DFT results

KO(110) (Cmce)/YScO3(001) (Pnma) by r2SCAN+rVV10 with HSE06 band edges -> VBO (KO relative to YScO3) 0.222 eV, CBO (KO relative to YScO3) -1.84 eV